DFT results

A 2D sheet of plumbous iodide (No. 186) (3 layers thick) was studied in PBE+D3(BJ), where its ionization potential equals 6.18 eV.
Experiment gives MgO (Fm-3m) a band gap of 7.77 eV. magnesium monoxide (No. 223) was studied in revTPSS, where its calculated smallest direct gap equals 3.038 eV.
A niobium-for-tantalum substitution in A15 Ta3Sn (on 1 of 24 sublattice sites) was studied in WC (remark: doubtful), where its density of states within about 0.4 eV of the Fermi level equals 0.931 states/eV per atom.
GeSi3O8 (Immm) was studied in HSEsol, where its calculated widest gap near the Fermi level equals 5.485 eV and its calculated gap between filled and empty levels equals 5.485 eV.